{"formula": "the transition state of the gas-phase silylation Ta(CH3O)5 + Si2H6 → Ta(CH3O)4(SiH3) + SiH3OCH3", "case": "singlet path", "xc": "ωB97X-D3(BJ)", "Si-O distance (forming bond) [Å]": 1.83, "Mayer bond order of the forming Si-O bond": 0.60}
{"formula": "the first transition state in the aqueous cleavage of the Si-O bond of Si(OH)2-O in the ring Si(OH)2O(SiH2O)2 (a cluster model of strained SiO2) by H2F3⁻", "case": "3 further explicit waters, etchant at 1 mol/L, associative path; at this point: Si-F forms and H transfer", "xc": "B3LYP-D4/C-PCM", "silicon–oxygen separation along the bond to the leaving group [Å]": 1.646, "magnitude of the unstable-mode frequency [1/cm]": 159, "Si-F distance (forming bond) [Å]": 2.286, "angle between the incoming and leaving groups at the reaction center [degrees]": 82}
{"formula": "second intermediate in the aqueous cleavage of the Si-O bond of SiF3-OAl(OH)3⁻ (a cluster model of a silicate of Al) by water", "case": "3 further explicit waters, in pure water, associative path; at this point: adduct", "xc": "B3LYP-D4/C-PCM", "silicon–oxygen separation along the bond to the leaving group [Å]": 1.619}
{"formula": "Int-2 in the acidic hydrolytic breaking of the silicon–oxygen bond of Si(OH)2F–OSi(OH)3 (cluster model for SiO2) with aqueous H3O⁺", "case": "2 further explicit waters, etchant at 1 mol/L, associative path; at this point: adduct", "xc": "B3LYP-D4/C-PCM", "silicon–oxygen separation along the bond to the leaving group [Å]": 1.848}
{"formula": "the first intermediate in the aqueous cleavage of the Si-O bond of Si(OH)2F-OH by H2F3⁻", "case": "3 further explicit waters, etchant at 1 mol/L, associative path; at this point: adduct", "xc": "B3LYP-D4/C-PCM", "silicon–oxygen separation along the bond to the leaving group [Å]": 1.690}
{"formula": "reaction intermediate for Si–O bond cleavage by F⁻ in Si(OH)2F-OSiH3 (SiO2 cluster model) in aqueous solution", "case": "4 further explicit waters, etchant at 1 mol/L, associative path; at this point: adduct", "xc": "B3LYP-D4/C-PCM", "silicon–oxygen separation along the bond to the leaving group [Å]": 1.665}
{"formula": "intermediate in the aqueous cleavage of the Si-O bond of SiF-O at a bridgehead of the cage Si(OSiH2O)3SiH (a cluster model of SiO2) by H3PO4", "case": "3 further explicit waters, etchant at 1 mol/L, associative path; at this point: adduct", "xc": "B3LYP-D4/C-PCM", "silicon–oxygen separation along the bond to the leaving group [Å]": 1.674}
{"formula": "third transition state in the aqueous cleavage of the Si-O bond of Si(OH)3-OSi(CH3)3 (a cluster model of a silylated oxide or low-k film) by HF with H3O⁺", "case": "3 further explicit waters, etchant at 1 mol/L, its parts already together, associative path; at this point: H transfer", "xc": "B3LYP-D4/C-PCM", "silicon–oxygen separation along the bond to the leaving group [Å]": 1.869, "magnitude of the unstable-mode frequency [1/cm]": 303}
{"formula": "second transition state in the aqueous cleavage of the Si-O bond of Si(OH)3-OAl(OH)3⁻ (a cluster model of a silicate of Al) by acid hydrolysis with H3O⁺", "case": "3 further explicit waters, etchant at 1 mol/L, associative path; at this point: Si-O breaks and 2 H transfers", "xc": "B3LYP-D4/C-PCM", "silicon–oxygen separation along the bond to the leaving group [Å]": 1.984, "magnitude of the unstable-mode frequency [1/cm]": 242}
{"formula": "third intermediate in the aqueous cleavage of the Si-O bond of SiF3-OHf(OH)3 (a cluster model of a silicate of Hf) by water (helped by H3PO4)", "case": "3 further explicit waters, etchant at 1 mol/L, associative path; at this point: adduct", "xc": "B3LYP-D4/C-PCM", "silicon–oxygen separation along the bond to the leaving group [Å]": 1.795}
{"formula": "the product complex of the gas-phase ligand exchange MoO2(acac)2 + SiH2I2 → MoO2(acac)I + SiH2IOC(CH3)(CHC(CH3)(O))", "case": "singlet; acac: acetylacetonate", "xc": "ωB97X-D3(BJ)", "d(Si–O) for the bond formed by the reaction [Å]": 1.72, "silicon-oxygen bond order from Mayer analysis for the bond that the reaction forms": 1.46}
{"formula": "the first intermediate in the aqueous cleavage of the Si-O bond of SiF3-OSiH3 (a cluster model of SiO2) by HF2⁻", "case": "no further explicit waters, etchant at 1 mol/L, associative path; at this point: adduct", "xc": "B3LYP-D4/C-PCM", "silicon–oxygen separation along the bond to the leaving group [Å]": 1.680}
{"formula": "SiO2 model cluster Si(OH)2F-OSiH3 at the third transition state of its silicon–oxygen bond cleavage by H3PO4 in aqueous medium", "case": "2 further explicit waters, etchant at 1 mol/L, associative path; at this point: Si-O breaks", "xc": "B3LYP-D4/C-PCM", "silicon–oxygen separation along the bond to the leaving group [Å]": 2.150, "magnitude of the unstable-mode frequency [1/cm]": 72}
{"formula": "intermediate in the aqueous cleavage of the Si-O bond of Si(OH)2F-OH by OH⁻", "case": "3 further explicit waters, etchant at 1 mol/L, associative path; at this point: adduct", "xc": "B3LYP-D4/C-PCM", "silicon–oxygen separation along the bond to the leaving group [Å]": 1.737}